Compound, Space group, Method, Formation energy referenced to the Cmc21 phases of PtCuPS₂ and PtCuAsS₂ [meV atom⁻¹]
monoclinic Pt₂Cu₂AsPS₄, Cm, hybrid DFT (HSE06), 4.586